compound; symmetry; case; method; remark; result
[Mg(C6H4O2)(OH)(H2O)2]⁻(aq); -; "trigonal bipyramidal, singlet, ligand bound by 2 phenolic O; ligand, in any protonation state: catecholate"; ωB97M-V/SMD//B3LYP-D4 with 12 explicit outer waters; -; net intrinsic atomic orbital charge of the outer-sphere water molecules -0.38 e
amorphous GaZnO_x (Ga/Zn = 2/1); -; "Zn atom (bonded to 4 O; 2.53 Å from the defect) at interstitial H (charge -1; as a hydroxyl; nearest metals Ga at 2.5 Å, Zn at 2.5 Å, Zn at 2.5 Å, Zn at 2.6 Å and Ga at 2.7 Å)"; LAK on r²SCAN geometries; "such values missed their lab check; a learned potential made the glass; metals trap two of the electrons; includes a lasting rearrangement of the glass"; ⁶⁷Zn quadrupolar coupling constant C_Q -20.8 MHz
hydroxylated α-cristobalite SiO2(101) with 4.9 single silanols per nm²; -; "reaction O-VOCl2* + H2O + H2O → O-VOCl(OH)* + HCl + H2O (co-reactant's ligand exchange; following O-H* + VOCl3 → O-VOCl2* + HCl; the grafted V is bonded to one O of the surface), 1.63 nm² slab cell"; RPBE//r²SCAN+rVV10; r2SCAN+rVV10 missed its lab check on barriers; "forward reaction barrier from the adsorbed state 0.53 eV; ΔE‡ measured from the infinitely separated reactants 0.27 eV; reverse barrier height with respect to the products in their adsorbed state 0.24 eV; overall reaction barrier, maximum energy rise from any state to a subsequent state, including product desorption 0.53 eV"
GaAlAs2:Cd (P-4m2, [Cd] = 6.8×10²⁰ cm⁻³, 6.25% of Ga sites); -; neutral dopants arranged periodically in an ordered alloy, fixed undoped r2SCAN cell, without spin-orbit interaction; TASK on r²SCAN geometries; not checked against measurements; "change in energy with doping of the lowest level arising from valence band edge splitting -0.571 eV; Bloch spectral weight of the lowest level of the split VBM 8 %; change in energy with doping of the next-to-lowest level arising from valence band edge splitting 0.117 eV; share of the valence-band-edge spectral weight in the second-lowest split level 91 %"
bare Ge(100), with buckled dimers (p(2×2)); -; Ti atom (bonded to 4 N, and to Ge of the surface) of intact adsorbed Ti(NMe2)4, coverage 0.78 per nm²; PBEsol ΔSCF on r²SCAN+rVV10 geometries; "its lab check passed, but had no case like this; its calibration, in a metal, may not carry over; less sure, as electrons probably drifted into a level that the hole pulls down; less sure for a transition metal in a compound"; Ti 2p3/2 BE (vs. E_vac of the adsorbate-free surface, one-point calibration to experiment) 460.25 eV
MgO; Fm-3m; Ga on Mg's site next to interstitial H, charge -1, spin 1/2, about C3v symmetry, nucleus: Ga with 1 H at 1.61 Å, part of the defect and with the most spin; DD-PBE0 on HSE06 geometries; "this charge is never the stable one; the isotropic part lacks core polarization"; "gallium-69 contact hyperfine constant 7788 MHz; dipolar hyperfine coupling T(⁶⁹Ga) (A∥ = A_iso + 2T) 18.3 MHz"
amorphous In-Zn oxide (In:Zn = 5:1); -; "O atom (bonded to 3 In; 2.03 Å from the defect) at interstitial H (charge -1; as a hydroxyl; nearest metals In at 2.5 Å, In at 2.5 Å, In at 2.6 Å, In at 2.9 Å and In at 2.9 Å)"; LAK on r²SCAN geometries; "such values missed their lab check; a learned potential made the glass; the structure isn't a minimum in HSE06; it may ionize in a larger cell; metals trap two of the electrons, and in HSE06 such forms are almost never as stable as charge +1; includes a lasting rearrangement of the glass"; ¹⁷O quadrupole coupling C_Q (eQV_zz/h) 4.87 MHz
conversion of aqueous [Pd(NO3)(H2O)3]⁺ and NO3⁻ into dissolved [Pd(NO3)2(H2O)2] plus H2O; -; ligand, in any protonation state: nitrate; ωB97M-V/SMD//B3LYP-D4 with 12 explicit outer waters plus a DLPNO-CCSD(T) correction found without them; "the same calculation in ωB97M-V/SMD missed its lab check; the method's mean absolute error on like measurements is 2.3 log units"; binding constant expressed as log10 K at 25 °C 2.8
bare monoclinic HfO2(001); -; O atom (bonded to H and O, and to Hf of the surface) of intact adsorbed H2O2, coverage 0.95 per nm²; r²SCAN ΔSCF on r²SCAN+rVV10 geometries; "its lab check passed, but had no case like this; the surface is metastable, as it has a lower form; at best metastable, as a reacted form is lower; a bond of the surface opens"; O 1s XPS shift due to initial-state effects, measured from the substrate's own peak 3.75 eV
interstitial C at the (112)[1-10] symmetric tilt grain boundary in C11b WSi2; -; solute concentration at the boundary of 1 atom/0.82 nm²; r2SCAN; not checked against measurements; "Rice-Wang embrittlement energy per solute atom, signed negative for embrittlers and positive for cohesion enhancers, solute at its lowest-energy site on either fracture surface -1.39 eV; areal change in separation energy caused by the solute, for the most favorable site on either fracture surface -0.27 J/m^2"
amorphous 4:1:1 indium-gallium-zinc oxide; -; "O atom (neighbours Ga at 1.83 Å (which has 2 O), In at 2.07 Å (5 O), In at 2.08 Å (5 O); 2.58 Å from the defect) at an O vacancy holding one H (charge 0; as H on metal; the missing O was bonded to 3 In; nearest metals Ga at 2.0 Å, In at 2.3 Å, In at 2.3 Å, In at 2.6 Å and In at 3.7 Å)"; r2SCAN; "not checked against measurements; a learned potential made the glass; the structure isn't a minimum in HSE06; it may ionize in a larger cell; this form is never the stable one in HSE06"; "isotropic hyperfine interaction constant of the ¹⁷O nucleus -24.4 MHz; smallest-magnitude ¹⁷O A-tensor principal component -11.8 MHz; intermediate-magnitude principal value of the ¹⁷O hyperfine tensor -12.1 MHz; principal ¹⁷O HFCC (largest in magnitude) -49.2 MHz"
Al3Y; P63/mmc, no. 194; complex of C at an interstitial site and a vacancy on the Al sublattice; PBEsol + defect scattering theory; "not checked against measurements; probably only metastable against splitting into two defects; another form has nearly the same energy"; direction-averaged residual resistivity per atomic percent in the dilute limit 33.6 μΩ cm per at.%
P dopant on the N sublattice at the (21-30)-plane 180° domain wall in wurtzite GaN; -; IDB* inversion domain boundary, kinks every 2½ unit cells, wall step by motion of these kinks, defect charge 0, 1 defect per 87 Å² of wall; r²SCAN on r²SCAN+rVV10 geometries; not checked against measurements; "activation energy for the domain wall to step through the defect (easier direction) 0.992 eV; barrier to the wall stepping through the defect in the less favourable direction 0.999 eV; ΔE_barrier for the DW to pass the defect, overall, easier direction 1.294 eV; overall barrier to wall passage through the defect, higher-barrier direction 1.323 eV; energy barrier for moving the defect-free domain wall over the same wall area 1.135 eV"
GaN(10-10) with 6.1 × 10¹⁴ HF cm⁻² adsorbed, terminated by one F on each top Ga and one H on each top N; -; lateral cell area of 0.99 nm²; r²SCAN+rVV10; a rebuilt layer, which a real surface needn't reach; "⟨q_Bader⟩, added H, CN_N = 1 0.39 e; d(H-N), mean for added H bonded to 1 N 1.019 Å"
α-Al2O3; R-3c; Ge on Al's site next to a vacancy of O, net spin 1 μB at charge -2 and 0 μB at charge -3; r2SCAN; "the same atoms are lower as another defect; this method missed its lab check"; "(3-/2-) defect level above the top of the valence band 6.29 eV; (3-/2-) defect level below the bottom of the conduction band 0.86 eV"
CNTi2; I41/amd, no. 141; O trapped at a vacancy of Ti, O with 5 Ti in its coordination shell, host C pushed out of the lattice sites; r2SCAN; -; "Bader charge on O -1.36 e; V_Bader(O) 11.5 Å^3"
t-tellurium; -; Mn at an interstitial site; r²SCAN+rVV10 with HSE06 band edges; "an unsure finite-size correction; a lower state may be missing; this method missed its lab check on levels"; ZPL energy for hole capture by the +1 charge state 0.38 eV
dissociation HfF* → Hf* + F* on Hf/N-terminated HfN(100); -; -; harmonic transition-state theory on RPBE//rev-vdW-DF2; -; "decadic logarithm of the forward rate coefficient in s⁻¹ at 200 °C -4.0; decadic logarithm of the forward rate coefficient in s⁻¹ at 300 °C -1.2; decadic logarithm of the forward rate coefficient in s⁻¹ at 400 °C 0.7; log10 kb (s⁻¹ per site, unit coverages) at 300 °C 5.5"
amorphous InGaO_x (In/Ga = 1/1); -; "Ga atom (with a share of the trapped electrons; neighbours O at 1.83, 1.85 and 1.94 Å; nearest metal In at 2.57 Å; 1.59 Å from the defect) at an O vacancy (charge 0; the missing O was bonded to 1 In and 2 Ga; nearest metals In at 1.3 Å, Ga at 1.6 Å, In at 3.5 Å, Ga at 3.5 Å and Ga at 3.5 Å)"; LAK ΔSCF on r²SCAN geometries; "not checked against measurements; a learned potential made the glass; includes a lasting rearrangement of the glass"; ΔBE(Ga 2p) relative to the Ga mean in the defect-free film -0.35 eV
the reaction Hf(N(CH3)2)3(Cp)* → Hf(N(CH3)2)2(Cp)* + N(CH3)2* on Si-terminated HfSi(210) (axes b < c < a); -; -; harmonic transition-state theory on RPBE//rev-vdW-DF2; DFT didn't follow the whole path; "log10 kb (s⁻¹ per site, unit coverages) at 300 °C -3.4; log10 of the reactive sticking coefficient at 300 °C -19.9"
amorphous 2:1:2 indium-gallium-zinc oxide; -; "Ga atom (with a share of the trapped electrons; neighbours O at 1.92, 1.94 and 2.01 Å; nearest metal Zn at 2.49 Å; 1.58 Å from the defect) at an O vacancy (charge 0; the missing O was bonded to 2 In, 1 Ga and 1 Zn; nearest metals Zn at 1.5 Å, Ga at 1.6 Å, In at 2.7 Å, In at 2.7 Å and Zn at 3.2 Å)"; r2SCAN; "not checked against measurements; a learned potential made the glass; with the core hole its sign may differ"; "initial-state chemical shift of the Ga 1s binding energy from its mean in the defect-free film 0.18 eV; change in the atom's initial-state Ga 1s binding energy on introducing the defect 0.21 eV"
bulk GaSb (F-43m) in which Zn substitutes for 6.25% of the Ga (N_Zn = 1.1×10²¹ cm⁻³); -; periodic impurity array (q = 0), undoped r2SCAN+rVV10 latt. params., w/o SOC; r2SCAN; not checked against measurements; "Fermi level position below the valence band maximum 0.375 eV; EC − EF 0.896 eV"
crystalline W(tBuC5H4)2Cl2; -; molecular crystal, space group P21, hypothetical packing copied from the Mo analogue; r²SCAN-D4//rev-vdW-DF2; "the same calculation in rev-vdW-DF2 missed its lab check on differences between like compounds; melting and decomposition are ignored; this method overstates metal-organics' vapor pressures, on average over tenfold"; "log10 of the vapor pressure in Pa at 25 °C -5.5; log10 of the vapor pressure in Pa at 200 °C 2.6; log10 of the vapor pressure in Pa at 250 °C 3.9; log10 of the vapor pressure in Pa at 300 °C 4.9; T_sub(P_vap = 1 Torr) 457 K"
Ge-doped Σ17(410)[001] symmetric tilt grain boundary in fcc Cu; -; Cu substitutional site, 1.1 Å off the boundary plane, 1 solute/0.79 nm²; r2SCAN; this method missed its lab check; E_seg vs. substitutional solute in bulk Cu (E_seg < 0: segregation favored) -0.38 eV
reaction Ru(Me-amd)* + H* → Ru* + HMe-amd* on Al/Ru-terminated RuAl(110); -; HMe-amd: N,N'-dimethylacetamidine, Me-amd: N,N'-dimethylacetamidinate; rev-vdW-DF2; this method puts whole depositions too far uphill; ΔE_rxn (species adsorbed separately) 0.48 eV
the reaction CHCHNH2* → CHCHNH* + H* on Co/Si-terminated CoSi2(110); -; -; optB88-vdW//rev-vdW-DF2; the same calculation in rev-vdW-DF2 missed its lab check; forward barrier Ea,fwd, referenced to the adsorbed reactant 0.94 eV
Na-substituted CdTe (F-43m, 1.56% Na occupancy on the Cd site, 2.3×10²⁰ cm⁻³); -; periodic impurity array (q = 0), undoped r2SCAN+rVV10 latt. params., w/o SOC; r2SCAN; not checked against measurements; free-hole-to-acceptor ratio p/NA 1
cubic indium oxide; -; complex of a Ga substitutional on In and a N substitutional on O, defect charge 0, C1 point symmetry; PBEsol at r²SCAN's lattice; -; nitrogen–gallium bond distance in the defect center 2.004 Å
borosilicate glass with four B to 15 Si (modelled as Si30B8O72); -; reaction Si-O + H2 → Si-H + H-O of one molecule with one Si-O bond, at one 1.63 Å bond picked as typical, with the attacked Si bonded to 4 O, and the leaving O to 2 Si at an angle of 124° to the bond; r²SCAN+rVV10; "this method missed its lab check on reaction energies; the glass is a bond-switching model"; ΔE_rxn (vs. free molecule + empty glass, negative = favourable) 1.39 eV
bare Ta(110); -; ordered monolayer of the phosphonic acid C6H7O3P (R-PO(OH)2 → RPO3* + H2, R = phenyl), 3.72 molecules per nm², 2 per cell; optB88-vdW on rev-vdW-DF2 geometries; "not checked against measurements; noisy by about 0.05 eV"; Φ_bare 4.99 eV
clean Ru(0001) surface; -; C atom (bonded to 3 H and C, and to Ru of the surface) of intact adsorbed Hf(MeCp)2Me(OMe), surface coverage 0.63 nm⁻²; RPBE ΔSCF on r²SCAN+rVV10 geometries; "its lab check passed, but had no case like this; partly dissociated, with a bond stretched by over 18%; at best metastable, as a reacted form is lower"; C 1s BE (vs. EF, one-point calibration to experiment) 284.38 eV
NH3-aided aqueous reaction of water with the SiCN model cluster Si(CH2SiH3)(OH)2-NHSiH3 that breaks the Si–N bond; -; associative pathway, 3 additional explicit waters, etchant concentration 1 mol/L; r²SCAN-D4/SMD//B3LYP-D4; "this method missed its lab check; ωB97M-V's Si-N barriers are far below those from measured etch rates"; "ΔG‡ at 25 °C (maximum rise in G from the reactants or any prior minimum) 60.1 kJ mol⁻¹; log10(k_Eyring/s⁻¹) per bond at 25 °C with 1 mol/L etchant 2.3"